First-principles data

DFT-r2SCAN predicts that a two-dimensional structure of GeAsSe (Pnna) (3L) has a CBM depth below vacuum of 3.83 eV. DFT-PBEsol gives the (110) surface of B2 RuAl (Pm-3m) (4.2 Å film) a density of electronic states g(E) within roughly 0.2 eV on either side of the Fermi level of 1.594 states/eV per atom. DFT-PBE predicts that a Hf dopant on a Sc site (HfSc) in ScTaO4 (Pnc2) (1 in every 4 substituted) (remark: doubtful: it includes the strain energy of another functional's geometry) has a substitution energy E_sub of 1.24 eV. PET-OMat-S (machine-learned potential) gives HfZr2WO8 (P-4m2) a shear modulus (VRH average) of 94.17 GPa, a polycrystalline Young's modulus (Hill) of 241.8 GPa, an elastic stiffness coefficient c11 of 377.8 GPa, an elastic stiffness coefficient c12 of 211.5 GPa, an elastic stiffness coefficient c13 of 62.16 GPa and an elastic stiffness coefficient c33 of 302.4 GPa. DFT-PBEsol predicts that a neutral missing W atom (VW) in HfWO4 (P4/mmm) (24-site supercell) (remark: doubtful) has a density of electronic states g(E) within roughly 0.4 eV on either side of the Fermi level of 0.306 states/eV per atom. optB88-vdW gives the (010) surface of Zr2NbCN2 (Imm2) (4.5 Å film) (remark: doubtful: it includes the strain energy of another functional's geometry) a surface energy of 1.71 J m⁻². DFT-r2SCAN gives the (001) face of anatase HfO2 (slab thickness = 13.1 Å) a CBM depth below vacuum of 2.06 eV. Measurements on HfO2 (phase not stated) find an electron affinity of 2.5 eV. DFT-PBEsol gives Fe3CoPdNi (Amm2) a mass density of 9.341 g/cc, a mean nearest-neighbor separation of 2.483 Å and an average nearest-neighbor distance around Co (CN = 12) of 2.528 Å. DFT-PBEsol predicts that a two-dimensional structure of ordered In0.25Ga0.75Se (remark: doubtful) has a CBM depth below vacuum of 4.08 eV. DFT-PBE gives MnFeNi2 (Pmmm) a net spin moment of 1.87 μB/atom. DFT-PBEsol predicts that the (100) face of ordered Ga0.2Al0.8As (Imm2) (slab thickness = 6.1 Å) has a CBM depth below vacuum of 5.04 eV. WC predicts that ZrNb2Ga9 (C2/m) has a density of electronic states g(E) within roughly 0.4 eV on either side of the Fermi level of 0.228 states/eV per atom. DFT-PBE gives a (001) film of WSi2 (about 8 Å thick) a calculated Eg of 0.00 eV. HSE06@PBE gives a two-dimensional structure of BiSbTe3 (R3m) (layer number N = 1) a calculated minimum vertical band gap of 1.393 eV. DFT-PBE predicts that the (010) surface of Ga6PAs5 (Cm) (6.1 Å film) has a surface energy of 0.61 J m⁻². RPBE gives the (100) face of Ta2Se (P4/nmm) (slab thickness = 5.0 Å) a density of electronic states g(E) within roughly 0.2 eV on either side of the Fermi level of 0.641 states/eV per atom.